Nb2Se6Sr (P-31m)
functional: SevenNet-l3i5+D3(BJ) (machine-learned potential)
bulk modulus: 43 GPa

CsCrS2 (Immm)
functional: PET-OMat-S (machine-learned potential)
remark: doubtful: it relaxed to a cell whose proportions differ from the given one's by over 8%
energy of formation: -0.96 eV/atom

In2O7Ti2 (C2/m), (001)-plane biaxial strain: +2%
functional: SevenNet-l3i5 (machine-learned potential)
volume: 14.4 Å³/atom

Ba2AlNbO6 (Fm-3m)
functional: GGA-PBEsol
static permittivity: 25.6

Al4CoNi3 (Pmmm), (100)-plane biaxial strain: -1%
functional: r²SCAN
theoretical band gap: 0.00 eV

CaS3Si (Pm-3m)
functional: HISS
Poisson's ratio (Hill average): 0.269
longitudinal speed of sound in a polycrystal: 7.197 km/s
transverse speed of sound in a polycrystal: 4.047 km/s
elastic Debye temperature: 502.5 K

Bi2CoO6 (P-31m)
functional: LAK
remark: doubtful: it includes the strain energy of another functional's geometry
energy of formation: -0.93 eV/atom

BaO3Sr2 (Immm), Immm ordering
functional: MACE-MPA-0 (machine-learned potential)
volume: 19.0 Å³/atom

NbO5Ta (Cm), strained +3% in shear between [001] and [010]
functional: GGA-PBEsol
energy relative to the unstrained cell: 0.984 meV/atom
shear stress: 0.589 GPa

MnPd3Zn4 (P4/mmm)
functional: MACE-MPA-0 (machine-learned potential)
lowest optical phonon at the zone centre (negative if imaginary): 73.24 cm⁻¹

CuIn4Ir3La2 (P-4m2)
functional: GGA-PBEsol
theoretical band gap: 0.00 eV

CeCu2Mg (P6_3/mmc)
functional: MACE-MPA-0 (machine-learned potential)
energy of formation: -0.12 eV/atom

MgMoZr2 (P4/mmm), +2.25% [001] uniaxial strain
functional: HSE
theoretical band gap: 0.00 eV

AgAu3In (C2/c)
functional: HSE
density of states within about 0.2 eV of the Fermi level: 0.251 states/eV per atom

CrRh2Te4 (C2/m), (100) in-plane biaxial strain of -3%, no out-of-plane cell relaxation
functional: GGA-PBEsol
mean distance to the nearest neighbour: 2.604 Å
shortest distance from Rh to its first shell of neighbours: 2.585 Å
longest distance from Rh to its first shell of neighbours: 2.806 Å

Co2AgCuAl6 (P3m1)
functional: r²SCAN
volume: 14.6 Å³/atom

SiTiV (P4/nmm)
functional: HSE
remark: doubtful: it includes the strain energy of another functional's geometry
energy of formation: -0.79 eV/atom

Mo5Nb6Ni (Immm)
functional: r²SCAN
lattice constant a: 4.521 Å
lattice constant b: 6.395 Å
lattice constant c: 13.56 Å
density: 9.280 g/cm³
mean distance to the nearest neighbour: 2.754 Å

AlO6Y3 (R3)
functional: GGA-PBEsol
lowest optical phonon at the zone centre (negative if imaginary): 160.1 cm⁻¹
mean electronic relative permittivity: 4.206
long-wavelength refractive index (mean over directions): 2.051
birefringence (extraordinary less ordinary index): -0.056

Cd2Se2TeZn (I-4m2)
functional: GGA-PBEsol
remark: without LO-TO splitting
top optical phonon: 196 cm-1

MgZn3S2Se2 (Pmm2)
functional: HSE
theoretical band gap: 2.88 eV

CsLiNaNiO2 (I-4m2)
functional: HSE
remark: doubtful: the run may have ended in a false, metastable or unconverged electronic or spin state
theoretical band gap: 0.00 eV

GaInN4Sc2 (Amm2)
functional: HSE
lattice constant a: 3.412 Å
lattice constant b: 6.844 Å
lattice constant c: 9.550 Å
density: 4.921 g/cm³
mean distance to the nearest neighbour: 2.034 Å

TaTi2S2Se4 (Cm), -0.5% biaxial strain in the (001) plane
functional: HSEsol
theoretical band gap: 0.00 eV

C12H8AuN5O3 (C2), (001)-plane biaxial strain: +0.75%
functional: r²SCAN+D4+SOC
energy relative to the unstrained cell: 0.109 meV/atom
mean in-plane stress, positive in tension: 0.235 GPa

AlAsIn3P3 (P3m1)
functional: HSE
volume: 24.9 Å³/atom

Mn2Co4SiGe (P4/mmm)
functional: HSE
volume: 11.3 Å³/atom

TiW4 (Fmmm)
functional: MACE-MPA-0 (machine-learned potential)
energy of formation: -0.04 eV/atom

Mg2Pb3S3Se2 (R-3m)
functional: r²SCAN+SOC
hole mass (harmonic mean over directions): 0.235 m_e

Zr4C2NO (Imma)
functional: SevenNet-l3i5 (machine-learned potential)
volume: 12.8 Å³/atom

NiAs-type MoN (P63/mmc), at 1.5 GPa
functional: GGA-PBEsol
density of states within about 0.2 eV of the Fermi level: 0.459 states/eV per atom
mean Fermi velocity: 7.044 10⁵ m/s

BrH2La (R-3m)
functional: HSE06+D3
lattice constant a: 4.021 Å
lattice constant c: 32.06 Å
density: 4.900 g/cm³
mean distance to the nearest neighbour: 2.523 Å
shortest distance from H to its first shell of neighbours: 2.333 Å
longest distance from H to its first shell of neighbours: 2.688 Å